Computed values

DFT-r2SCAN gives Mn₂Ni₂GeAs (P4̄m2) a net magnetic moment μ of 1.2 μB/atom.
r2SCANh gives MgBe2H6 (C2) a net magnetic moment μ of 0.0 μB/atom.